diamond (C), nitrogen–nitrogen defect pair (N_C–N_C), charge +1, spin 1/2, about D3d symmetry, nucleus: C with 4 C at 1.53 to 1.55 Å, 2.51 Å from the atom with the most spin, mean of 12 alike | HSE06 | isotropic ¹³C hyperfine coupling constant 4.25 MHz | b(¹³C) (where A∥ = a + 2b) 0.88 MHz | local spin population from Voronoi analysis 0.003 electrons | l = 0 projected spin population in the atom's PAW sphere 0.001 electrons | p-orbital spin population in the atom's PAW sphere 0.002 electrons
3C-SiC, chromium substitutional on silicon, 3C polytype, charge +1, spin 1/2, about D2d symmetry, nucleus: C with 1 Cr at 1.90 Å and 3 Si at 1.90 to 1.92 Å, 1.9 Å from the atom with the most spin, mean of 4 alike | PBEsol on HSE06 geometries | isotropic ¹³C hyperfine coupling constant -18.9 MHz | b(¹³C) (where A∥ = a + 2b) 1.67 MHz | local spin population from Voronoi analysis -0.021 electrons